| formula | space group | case | functional | result |
|---|---|---|---|---|
| CaInF6 | Fm-3m | +1.5% biaxial strain in the (001) plane | r²SCAN | ρ 2.696 g/cc; mean nearest-neighbour distance 2.102 angstrom; distance from calcium to the closest atom in its first coordination shell 2.238 angstrom; distance from Ca to its farthest first-shell neighbor 2.291 angstrom; perpendicular strain ε$_⊥$ along the (001) normal -0.375 % |
| tetragonal Na₂PSe₄Tl | I4̄2m | - | HSE06 | ρ 4.299 g/cc; mean nearest-neighbour distance 2.530 angstrom; unit-cell parameter a 7.441 angstrom; lattice parameter c 8.332 angstrom; Se-site bond distance averaged over the first neighbor shell 2.204 angstrom |
| InAl$_3$SbAs$_3$ | P3m1 | - | r²SCAN | ρ 4.356 g/cc; mean nearest-neighbour distance 2.513 angstrom; unit-cell parameter a 4.166 angstrom; lattice parameter c 13.75 angstrom; mean In-site bond distance (CN = 4) 2.611 angstrom |
| Hf$_4$Ni$_3$Co | Pmmm | - | PBEsol | ρ 12.89 g/cc; mean nearest-neighbour distance 2.698 angstrom; unit-cell parameter a 3.115 angstrom; b-axis length 4.428 angstrom; lattice parameter c 8.863 angstrom; mean Ni-site bond distance (CN = 8) 2.712 angstrom |
| Hg$_2$SeTe | P3m1 | - | r²SCAN | ρ 7.727 g/cc; mean nearest-neighbour distance 2.733 angstrom; unit-cell parameter a 4.516 angstrom; lattice parameter c 29.58 angstrom; mean Hg-site bond distance (CN = 4) 2.770 angstrom |
| Sn3CdS4 | Pm-3m | -2.4% biaxial strain in the (001) plane | r²SCAN | ρ 5.505 g/cc; mean nearest-neighbour distance 2.792 angstrom; distance from tin to the closest atom in its first coordination shell 2.792 angstrom; distance from Sn to its farthest first-shell neighbor 2.886 angstrom; perpendicular strain ε$_⊥$ along the (001) normal 0.884 % |
| Be$_2$CdHgSe$_4$ | I$\bar{4}$2m | - | PBEsol | ρ 6.060 g/cc; mean nearest-neighbour distance 2.359 angstrom; unit-cell parameter a 5.507 angstrom; lattice parameter c 11.69 angstrom; mean Be-site bond distance (CN = 4) 2.273 angstrom |
| Ag$_3$Ga$_2$InSeS$_5$ | P1 | - | r²SCAN | ρ 4.913 g/cc; mean nearest-neighbour distance 2.379 angstrom; unit-cell parameter a 5.832 angstrom; b-axis length 5.833 angstrom; lattice parameter c 16.73 angstrom; mean In-site bond distance (CN = 4) 2.506 angstrom |